| compound | system | theory | remark | result |
|---|---|---|---|---|
| Si in-diffusion saddle point at the (111)-oriented Rh surface | 1.8 Si atoms/nm², between the most stable surface site and the most stable site 2.15–4.3 Å below the surface | rev-vdW-DF2 | the saddle leads to a state with a displaced host atom | vibrational frequency of Si in the fixed host (lower of two modes across the path) 229 cm⁻¹; vibrational frequency of Si in the fixed host (higher of two modes across the path) 438 cm⁻¹ |
| atomic silicon on Pt(111) | lowest-energy site at a coverage of 2.1 Si/nm² | rev-vdW-DF2 | - | vibrational frequency of Si in the fixed host (lowest of three modes) 217 cm⁻¹; vibrational frequency of Si in the fixed host (middle of three modes) 220 cm⁻¹; vibrational frequency of Si in the fixed host (highest of three modes) 350 cm⁻¹ |